Calculated properties

Crystal, Space group, Functional, Remark, Result, experiment
2H-MoTe2, P6_3/mmc, r2SCAN+D4, -, net magnetization 0.0 μB/atom, -
Cu2ZnI2Cl4, P2, r2SCAN+rVV10, -, density 3.46 g/cm^3; signed distance to the hull of all other phases (positive above) 182 meV atom⁻¹; cohesive energy per atom 2.63 eV per atom, -
Pd3ZnIn2, P4/mmm, r2SCAN meta-GGA, -, net magnetization 0.0 μB/atom, -
HBO2, Cc, mBJ, -, theoretical Eg^dir − Eg (mBJ) 0.35 eV, -
Na3BaHg2, P6/mmm, r2SCAN meta-GGA, -, "solar absorptivity of a planar surface 26 %; plasmonic FOM (−Re ε/Im ε) at 555 nm 0.90; power reflection coefficient at 555 nm 67 %; visible light transmittance of a film 10 nm thick 46 %; reflectance difference between polarizations at 555 nm 26 points; principal plasma energy ratio ħω_p,mid/ħω_p,max 1", -
SnOH2Cl2, P2_12_12_1, "a learned potential, harmonic, on a structure that the potential relaxed and DFT didn't", -, "MLIP-predicted lowest ω_opt(Γ) (< 0 if imaginary) 32 1/cm; highest zone-centre mode wavenumber from an ML force field neglecting LO/TO splitting 3737 1/cm; lowest phonon frequency at cell-doubling wavevectors from a machine-learning potential (negative if imaginary) 20 1/cm; wavenumber of the largest imaginary mode from a machine-learned force field (written as negative, 0 if absent) 0 1/cm; phonon ω_max (MLIP) 3739 1/cm; mean phonon frequency ⟨ω⟩ (MLIP) 677 1/cm", -
Hg8Sb3O4F15, P1, r2SCAN meta-GGA, -, volume 20 Å^3/atom, -
NbB2, R-3m, r2SCAN meta-GGA, -, pressure coefficient of the highest zone-center phonon frequency 4.74 cm⁻¹ per GPa; mode Grüneisen parameter of the highest-frequency zone-center phonon 1.59; pressure slope dν/dP of the highest-wavenumber Raman band 4.74 cm⁻¹ per GPa; lowest mode Grüneisen parameter among Γ-point phonons above 50 cm⁻¹ 1.15; hydrostatic bulk modulus 282 GPa; ω_max(Γ) without LO-TO splitting 838 1/cm, -
NaLiZnO2, P3m1, r2SCAN meta-GGA, -, optical dielectric constant calculated with r2SCAN 3.33, -
B8S15, Cm, r2SCAN meta-GGA, -, volume 34 Å^3/atom, -
NbO2(ClO2), P2_1, r2SCAN+rVV10, -, static εr 35, -
hexagonal Ag2O, P-3m1, r2SCAN+rVV10, the magnetic order is undecided, largest atomic magnetic moment 0.24 μ_B; saturation magnetic polarisation Js 0.10 T; spin polarization ratio at the Fermi energy (absolute value) 43 %; energy change from FM to the most stable non-FM ordering 3 meV per magnetic atom, -
CrVO4-type InPO4, Cmcm, r2SCAN+rVV10, -, density 4.85 g/cm^3; cohesive energy per atom 5.23 eV per atom, density = 4.828 g/cm³ (orthorhombic)
ScNiPH, P-6m2, DFT (PBEsol), -, electrical resistivity of a square nanowire 8 nm wide at 300 K 27.2 uOhm cm, -
Tl2CuIn3Se6, R3m, r2SCANh, -, theoretical band gap Eg 0.6 eV, -
CsPbSF, Pmn2_1, r2SCAN meta-GGA, -, volume 28 Å^3/atom, -